DFT results

Crystal, Symmetry, Case, Method, Remark, Result, observed
monoclinic ordered Si₀.₅Ge₀.₅, Cm, "phosphorus-for-silicon substitution (PSi) (next to 3 Ge and 1 Si), substituted fraction x = 1/18", AM05, -, calculated widest gap near the Fermi level 0.441 eV; calculated gap between filled and empty levels 0.000 eV, "Si0.5Ge0.5 (alloy, amorphous): optical gap = 1.45 eV (film, hydrogenated a-Si,Ge:H, about 50 at.% Ge, glow discharge, Tauc plot)"
rhombohedral Al₅P₂As₂Sb, R3m, -, GGA-PBEsol, -, elastic constant C33 142.2 GPa; elastic constant C44 33.62 GPa; Poisson's ratio (Hill average) 0.272; Vickers hardness (empirical estimate) 5.863 GPa; longitudinal speed of sound in a polycrystal 6.051 km/s; transverse speed of sound in a polycrystal 3.388 km/s, -
rhombohedral V₂CAs₂, R3̄m, "two-dimensional crystal, 2-layer slab", rVV10, -, density of states within about 0.2 eV of the Fermi level 0.738 states/eV per atom, -
Ga3As2Sb, P31m, "(10-10) surface, 6.2 Å film", HSE, -, calculated smallest direct gap 1.744 eV, -
tetragonal Zr₂N, I4₁/amd, "(001)-oriented surface, 4.8 Å slab", HSE, -, work function 2.86 eV, -
tetragonal AuSn₅P₄, I4/mmm, "(110)-oriented surface, 11.1 Å slab", r2SCAN+SOC, -, work function 4.53 eV, -
NaLiCaBr4, Cm, -, r²SCAN, -, volume 29.0 Å³/atom, -
Co4Pt3, I4/mmm, "(101) surface, 7.9 Å film", PET-OMat-S (machine-learned potential), -, surface energy 2.20 J/m2, -
monoclinic Mg₈YAg₄, C2/m, "zinc-for-magnesium substitution (ZnMg) (12-fold site), substituted fraction x = 1/16", SOGGA, doubtful: it includes the strain energy of another functional's geometry, substitution energy -0.07 eV, -
triclinic La₃InSn₃, P1̄, "neutral lanthanum vacancy defect (VLa) (7-fold site), 28-site supercell", r²SCAN, -, mean outward shift of the defect site's first shell of neighbours -0.024 Å; largest shift of a host atom 0.170 Å, -
rhombohedral Co₂AgAl₄, R3̄m, "neutral silver on the cobalt site (AgCo), 28 atoms per supercell, pure elements as reference", PET-OMat-S (machine-learned potential), -, formation energy 0.98 eV, -
monoclinic strontium metavanadate (SrV₂O₆), C2/m, "(110)-oriented surface, 6.7 Å slab", r²SCAN, "doubtful: the cells may differ in a second way, such as a distortion that only some of them made, so their differences needn't come from the stated change", electron affinity 4.04 eV, -
trigonal TiHf₂S₆, P3̄1m, "two-dimensional crystal, 2-layer slab", rev-vdW-DF2, -, cleavage energy 0.35 J/m2, -
tetragonal Ti₃V₃C₅N, P4/mmm, "neutral carbon vacancy defect (Va_C) (site 1 of 3), 48-site supercell", PBEsol+DMFT, -, largest lasting moment of a d shell in the paramagnet 0.451 μB; largest instantaneous moment of a d shell 1.778 μB, -
rhombohedral Ca₃NiMnO₆, R3̄c, -, r²SCAN, not the ground state, density 4.337 g/cm³; mean distance to the nearest neighbour 2.045 Å; lattice constant a 9.125 Å; lattice constant c 10.51 Å; mean distance from Ni to its 6 nearest neighbours 2.126 Å, "a = 9.096, c = 10.567 Å (K4CdCl6 type)"
trigonal ordered Cs₀.₅Na₂.₅As, P3m1, -, GGA-PBEsol, -, reflectance at 589 nm 32.95 %; refractive index at 589 nm 2.904; extinction coefficient at 589 nm 1.444; refractive index at 193 nm 0.744; extinction coefficient at 193 nm 1.202, -
RuRh2Al3, P4/mmm, "neutral B interstitial, 24-atom cell", optB88-vdW, -, density of states within about 0.4 eV of the Fermi level 0.259 states/eV per atom, -
Ca4N2ClI, R-3m, "(11-20) surface, 5.5 Å film", DFT-LDA, -, electron affinity 2.13 eV, -
monoclinic TaMoS₃Se, Cm, "two-dimensional crystal, 2-layer slab", HSE06+D3(BJ), -, calculated band gap 0.00 eV, -
K3NaFe2O8, P-3m1, -, DD-RSH-CAM, -, calculated widest gap near the Fermi level 4.857 eV; calculated gap between filled and empty levels 4.857 eV; largest spin moment on one atom 3.086 μB, -
ZnO, Pbca, "neutral Zn vacancy, 32-atom cell", GGA-PBEsol, "doubtful: the moment doesn't fit the electron count, so bands are partly filled on this k-mesh", net spin moment of the cell 1.823 μB; largest spin moment on one atom 0.227 μB, -
hexagonal ScPtNiGa, P6₃mc, "(101̄0)-oriented surface, 3.6 Å slab", GGA-PBEsol, -, surface energy 2.13 J/m2, -
β-magnesium molybdate, -, "phosphorus-for-magnesium substitution (PMg) (site 1 of 2), P doping level: 12.5%", HSE, "doubtful: differences from other cells or methods may come from unequal k-meshes, smearings or other settings", largest spin moment on one atom 0.475 μB, -
trigonal Hf₂Zr₃N₄, P3̄m1, "(101̄0)-oriented surface, 11.1 Å slab", HSE, doubtful: it includes the strain energy of another functional's geometry, surface energy 2.53 J/m2, -